Computed values

Compound & Space group & Method & ΔHf [eV per atom] & experiment \\
\hline
CoRh2NiAl4 & I4mm & GGA-PBEsol & -0.83 & - \\
Ga6NP3Sb2 & P3m1 & MACE-MPA-0 (machine-learned potential) & -0.15 & - \\
Cu2Te & Imm2 & RPBE & 0.07 & Cu2Te (phase not stated): formation enthalpy = -10 kcal/mol, or -0.145 eV/atom (298 K) \\
HgCdC2O6 & R-3 & GGA-PBE & -1.17 & - \\